First-principles data

YAgAl4Ge2 in R-3m, (11-20) surface, 6.3 Å film by MACE-MPA-0 (machine-learned potential) => specific surface energy 0.85 J/m2
rubidium tin trichloride (RbSnCl$_{3}$) in No. 11, (100)-oriented surface, 22.0 Å thick layer by r2SCAN+D3(BJ)-ATM => specific surface energy 0.19 J/m2
BaIr in No. 194, (11$\bar{2}$0)-oriented surface, 10.5 Å thick layer by BEEF-vdW (remark: doubtful: it includes the strain energy of another functional's geometry) => specific surface energy 0.73 J/m2
V$_{4}$AuC$_{2}$S in No. 187, (11$\bar{2}$0)-oriented surface, 4.5 Å thick layer by r2SCAN+D3(BJ)-ATM => specific surface energy 2.43 J/m2
Ba$_{2}$Pt in No. 166, (11$\bar{2}$0)-oriented surface, 13.5 Å thick layer by TM (remark: doubtful: it includes the strain energy of another functional's geometry) => specific surface energy 0.59 J/m2
CaMg$_{5}$Pt$_{6}$ in No. 65, (010)-oriented surface, 12.7 Å thick layer by DFT-HSE06 (remark: doubtful: it includes the strain energy of another functional's geometry) => specific surface energy 1.52 J/m2
Mn$_{3}$Fe in No. 194, (10$\bar{1}$1)-oriented surface, 11.5 Å thick layer by DFT (LDA) (remark: doubtful: it includes the strain energy of another functional's geometry) => specific surface energy 4.23 J/m2
ScTi2N2 in Immm, (010) surface, 10.3 Å film by DFT-PBEsol => specific surface energy 1.91 J/m2
La$_{2}$Pd$_{2}$Te in No. 127, (100)-oriented surface, 7.8 Å thick layer by DFT-r2SCAN (remark: doubtful: it includes the strain energy of another functional's geometry) => specific surface energy 1.01 J/m2
copper indium sulfide (CuInS$_{2}$) in No. 33, (010)-oriented surface, 3.9 Å thick layer by DFT (LDA) (remark: doubtful: it includes the strain energy of another functional's geometry) => specific surface energy 0.60 J/m2
Ag$_{2}$ZrCl$_{6}$ in No. 148, (11$\bar{2}$0)-oriented surface, 9.9 Å thick layer by DFT-r2SCAN (remark: doubtful: it includes the strain energy of another functional's geometry) => specific surface energy 0.27 J/m2
Ta$_{8}$Co in No. 139, (110)-oriented surface, 20.3 Å thick layer by r2SCAN+rVV10 (remark: doubtful: it includes the strain energy of another functional's geometry) => specific surface energy 2.99 J/m2